compound, symmetry, case, theory, remark, result
α-Al2O3, #167, "Al-site Sb (SbAl), off-centre Sb configuration, q = -2, n_def = 1 × 10^20 cm^-3, phonon–electron scattering omitted, directional avg.", r2SCAN + T-matrix and Boltzmann transport, this method missed its lab check on dopants that give free carriers; may not be converged in the phonon mesh; the change in the bonds probably reaches beyond the atoms calculated, κ_lat at 300 K with the defects modeled as pure mass disorder 30.1 W/mK
"aniline adsorbed on bare θ-TaN(0001), ending in Ta", -, "coverage 1.12 per nm², intact", rev-vdW-DF2, "the same calculation in r2SCAN+rVV10 missed its lab check; the surface is metastable, as it has a lower form", E_ads (negative for stable adsorption) -4.00 eV
Si–N bond-breaking reaction between OH⁻ and a cluster mimicking silicon nitride (SiF3-N(SiH3)2) under aqueous conditions, -, "3 additional explicit H₂O, etchant at 1 mol L⁻¹, associative reaction path", r2SCAN-D4/SMD//B3LYP-D4, "this method missed its lab check; no saddle was found, so a constrained structure stands in for it; in ωB97M-V/SMD it lies below a neighboring minimum, so is no barrier from that side", Gibbs free energy difference ΔG at 25 °C of transition state 1 (Si-O formation accompanied by H transfer) with respect to the sum of the isolated reactants 30.8 kJ/mol
VN, #187, Co interstitial migration, r2SCAN, -, Bader charge of Co in the lowest-energy configuration -0.06 e; μ(Co) in the lowest-energy state 0.0 Bohr magnetons; relaxation volume in the lowest-energy state 14.6 Å3; minimum Co-N distance in the ground state 1.77 Å; minimum Co-V distance in the ground state 2.19 Å
reaction Al(dmap)I* → Al(dmap)* + I* on Al/Ni-terminated NiAl(110), -, dmap: 1-dimethylamino-2-propoxide, RPBE//rev-vdW-DF2, -, activation energy (E_a) relative to the adsorbed reactant state 0.45 eV
amorphous oxide with a metal composition of In:Ga:Zn = 3:1:2, -, "O atom (bonded to 3 In and 1 Zn; 2.53 Å from the defect) at interstitial H (charge -1; as a hydroxyl; nearest metals In at 2.6 Å, In at 2.7 Å, In at 3.0 Å, In at 3.0 Å and In at 3.1 Å)", r2SCAN, "such values missed their lab check; a learned potential made the glass; the structure isn't a minimum in HSE06; it may ionize in a larger cell; metals trap two of the electrons, and in HSE06 such forms are almost never as stable as charge +1; includes a lasting rearrangement of the glass", electric quadrupole coupling constant C_Q of the O-17 nucleus -1.51 MHz; asymmetry η_Q of the quadrupole coupling tensor 0.51
gaseous BCl3(py)⁺, -, "doublet, cation of: trichloro(pyridine)boron", ωB97X-D3(BJ), -, min. B-Cl distance (centre to ligand) 1.755 Å; longest center-to-ligand B–Cl distance 1.889 Å; r(B-N) 1.558 Å; narrowest Cl–B–Cl angle 84 °; largest Cl–B–Cl bond angle 115 °; minimum Cl-B-N angle 111 °
isolated neutral Cd–Os atom pair, -, "lowest-energy state found, classical scattering from the repulsive branch, as a function of c.m. collision energy", scalar-relativistic ωB97M-V, not checked against measurements, transport cross-section σ_tr at E = 100 eV 5.45 Å²; transport cross-section σ_tr at E = 300 eV 3.52 Å²; transport cross-section σ_tr at E = 1000 eV 2.05 Å²; transport cross-section σ_tr at E = 3000 eV 1.17 Å²
bare Al(111) slab, -, "N atom (bonded to 2 C and Hf, and to Al of the surface; one of 2 alike) of intact adsorbed Hf(NMe2)4, at a coverage of 0.91/nm²", PBEsol ΔSCF on r2SCAN+rVV10 geometries, not checked against measurements, N 1s core-electron binding energy shift (ΔCEBE) from N attached to 2 C and one Hf in an isolated Hf(NMe2)4 molecule after adding the work function of the surface without adsorbate -0.14 eV
H at an interstitial site in amorphous In-Ga oxide (In:Ga = 1:5 at. ratio), -, "180-atom cell, configuration 8", HSE06 (relaxed in HSE06) + transition-state theory with r2SCAN prefactors, "a learned potential made the glass; the activation energy is too high, to judge by measurements", "diffusion activation energy of the defect (charge state +1, 100–400 °C) 1.30 eV; base-10 logarithm of the diffusivity prefactor D_0 in cm²/s in the +1 charge state, 100–400 °C -0.7"
dissociation of adsorbed CH3C(CH2)NH2 into adsorbed CH3C(CH)NH2 and H on Rh(111), -, -, RPBE//rev-vdW-DF2, -, "activation energy (E_a) relative to the adsorbed reactant state 0.46 eV; apparent activation barrier, referenced to the gas-phase reactant -0.10 eV"
sphalerite-type GaN with Gd occupying 16.7% of the cation sublattice, -, "zero stress, one Ga40Gd8N48 special quasirandom structure (SQS)", LDA, not checked against measurements, lattice constant a 4.584 Å
the gas-phase dissociative ionization e⁻ + MeCpH → MeCp + H⁺ + 2 e⁻, -, parent molecule: 1-methylcyclopentadiene, PBE0-D3(BJ)//ωB97X-D3(BJ), -, thermodynamic threshold energy at 0 K 16.89 eV
tetragonal (P42/nmc) HfO2 with Si on 6.25% of the cation sites, -, "clamped to the polar phase's (111) plane at +2% biaxial strain, in its own lowest orientation, one quasi-random Hf30Si2O64 cell", LDA, "the same calculation in r2SCAN+rVV10 missed its lab check; the polar phase is strongly distorted; the tetragonal cell is distorted, and is tetragonal only on average", "energy difference from the polar Pca2_1 film, E − E_film(Pca2_1) -24.2 meV per formula unit"
polar orthorhombic (space group No. 29) Hf0.5Zr0.5O2 co-substituted with Gd (6.25% of cation sites) and Si (3.12% of cation sites) plus compensating O-site vacancies (1.56% of O sites), -, "zero stress, one Zr15Hf14Gd2SiO63 special quasirandom structure (SQS)", r2SCAN+rVV10, -, effective coordination number of gadolinium 6.7; average length of bonds to Gd 2.292 Å; effective coordination number of hafnium 6.5; average length of bonds to Hf 2.125 Å; effective coordination number of zirconium 6.5; average length of bonds to Zr 2.140 Å
"three-coordinated Si defect (2 × N, 1 × O neighbors) near the interface of Si(001) with Si4O5N2", -, "4.1 Å into the amorphous Si4O5N2 from interface 1, total charge 0, reaction: Si• + NH3 → Si-NH2 + H", HISS, one path at one site in one model; the bonds that change differ from those named; not checked against measurements, E_TS − E_FS 0.29 eV